the transition state for diffusion of F into the Ni/Si-terminated NiSi(111) surface (axes b < a < c, the most weakly bound atom of an adsorbed layer of 10.4 F atoms/nm² (8 per cell), with the others left on the surface, between its most stable site up to 2.15 Å deep and that 2.15 to 4.3 Å deep) was studied in rev-vdW-DF2 (remark: the saddle leads to a state with a displaced host atom), where its r(F–nearest Si) equals 1.74 angstrom and its r(F–nearest Ni) equals 2.08 angstrom.